Calculated properties

Crystal & Space group & Case & Theory & Remark & Result \\
\hline
Zr3Au & P4/mmm & - & LDA+SOC & - & density of states within about 0.2 eV of the Fermi level 0.756 states/eV per atom; mean Fermi velocity 2.788 10⁵ m/s \\
Ga4Te3Se & P3m1 & - & M08-HX & - & calculated band gap 3.25 eV \\
Ca2GaGe & Amm2 & - & PET-MAD-S 1.6 (machine-learned potential) & - & lowest optical phonon at the zone centre (negative if imaginary) 110.2 cm⁻¹ \\
ZnMoN2 & P63mc & +2% biaxial strain in the (10-10) plane & HSE06 & doubtful & calculated band gap 0.38 eV \\
SrCaGa & P4/nmm & - & r2SCAN & - & formation energy -0.32 eV/atom \\
Ni2Al & Cmc21 & - & r2SCAN & without LO-TO splitting & highest zone-center phonon 369 cm-1 \\
ZnPb4S2Te3 & R3m & - & PBEsol & doubtful: the gap is so narrow that the bands may be inverted & electron effective mass 0.71 m_e \\
MnCuAl2 & P4/mmm & - & HISS & without LO-TO splitting & highest zone-center phonon 345 cm-1 \\
AsSeBr & P3m1 & - & rev-vdW-DF2 & - & bulk modulus 29 GPa \\
V2AgCu & P4mm & - & PET-MAD-S 1.6 (machine-learned potential) & without LO-TO splitting & highest zone-center phonon 307 cm-1 \\
HfTiMo2Si4 & Pm & - & PBEsol & - & elastic Debye temperature 496.7 K \\
Sr2AuAs & R-3m & cell parameters taken from Sr2AuP & r2SCAN & - & mean distance to the nearest neighbour 3.108 Å; mean distance from the As site to its 6 nearest neighbours 3.052 Å \\
Ti4Zn & I4/mmm & -1.2% biaxial strain in the (100) plane & HSEsol & - & density of states within about 0.2 eV of the Fermi level 0.741 states/eV per atom; energy relative to the unstrained cell 3.804 meV/atom; mean in-plane stress, positive in tension -3.301 GPa \\
GeSiC2 & P-6m2 & - & HSE06+D3(BJ) & - & calculated smallest direct gap 2.432 eV \\
NbIrSi & F-43m & cell parameters taken from NbCoSi & rSCAN & - & calculated band gap 0.28 eV \\
Au2AgAl & Immm & - & BEEF-vdW & doubtful: it relaxed to a cell whose proportions differ from the given one's by over 8% & volume 17.8 Å³/atom \\